Computed values

Se1 Te1 W1 in C2/m, No. 12, two-dimensional (2D) nanosheet, 1 layer thick by r²SCAN+D3(BJ) -> E_vac − EF 4.69 eV
potassium hexachlorotechnetate, (111)-cut slab, thickness of about 11 Å, with substitution of the outermost K by Ag by PBEsol -> E_vac − EF 6.03 eV
Nb6MoCr in I4/mmm, (100) surface, 4.5 Å film by r²SCAN (remark: doubtful: the cells may be in different spin or electronic states, so their differences needn't come from the stated change) -> E_vac − EF 4.42 eV
inverse Heusler Fe2CoSi(110), 7.8-Å-thick slab by LDA -> E_vac − EF 5.16 eV
Ba1 Ni1 Sn1(001) in P213, No. 198, 10.3-Å-thick slab by HSE06 -> E_vac − EF 2.97 eV
Pd1 V5(010) in C2/m, No. 12, 9.1-Å-thick slab by r²SCAN+SOC -> E_vac − EF 3.73 eV
Ca1 Cu4 Zn2(101) in I4/mmm, No. 139, 3.9-Å-thick slab by HSE12s (remark: doubtful) -> E_vac − EF 4.12 eV
Z phase (NbCrN), (101) surface, 5.5-Å-thick slab by PBEsol -> E_vac − EF 4.18 eV
As2 Hf1 Ni1, (001)-cut slab, around 13 Å in thickness, indices relative to the ordered structure's axes by HSE06 -> E_vac − EF 4.74 eV
Co2 Cu5(110) in I4/mmm, No. 139, 8.8-Å-thick slab by r²SCAN -> E_vac − EF 4.47 eV
Ga2 Ge4 Ir4 Sr1, (001)-cut slab, ~9 Å thick, indexed on the ordered crystal's axes, outermost Ge replaced by Si by PBEsol -> E_vac − EF 4.65 eV
Cu7 Ni2(10-10) in P-31m, No. 162, 3.7-Å-thick slab by r²SCAN -> E_vac − EF 4.39 eV
Pd2Ag7 in P-31m, (0001) surface, 6.9 Å film by HSE06 -> E_vac − EF 4.45 eV
Hf1 Zn1 Zr4(110) in P4/mmm, No. 123, 8.9-Å-thick slab by optB88-vdW -> E_vac − EF 4.21 eV
Sc3 Se1 Si1, (100)-cut slab, ~15 Å thick, indexed on the ordered crystal's axes, outermost Sc replaced by Y by HISS (remark: doubtful: this k-mesh is coarse for a metal) -> E_vac − EF 2.79 eV
Cu1 S2 Se3 Y6(010) in C2/m, No. 12, 11.9-Å-thick slab by HSE06 -> E_vac − EF 2.60 eV
As2 La1 Zn1, (100)-cut slab, ~8 Å thick, indexed on the ordered crystal's axes, outermost Zn replaced by Ag by vdW-DF-cx -> E_vac − EF 3.79 eV
Ca1 Se1 Te1 Y1(11-20) in R3m, No. 160, 8.4-Å-thick slab by WC -> E_vac − EF 2.92 eV
NbFe4B2 in Cmmm, (100) surface, 5.0 Å film by HSE12s (remark: doubtful) -> E_vac − EF 4.42 eV
Al1 Ga1 Sc1, (001)-cut slab, ~8 Å thick, indexed on the ordered crystal's axes, outermost Ga replaced by Ge by PBEsol -> E_vac − EF 3.27 eV
Ag4 Al5(100) in I4/mmm, No. 139, 17.1-Å-thick slab by r²SCAN -> E_vac − EF 4.24 eV
As1 Sc2 Se1, (11-20)-cut slab, slab thickness ca. 10 Å, Miller indices {110} in the underlying cubic lattice, Sm substitution at the outermost Sc positions by PBEsol -> E_vac − EF 2.58 eV
SnSeTe in Pnma, (110) surface, 7.8 Å film by PBEsol -> E_vac − EF 4.76 eV
ScAlGe, (100) film, about 8 Å thick (on the ordered crystal's own axes) by WC -> E_vac − EF 3.27 eV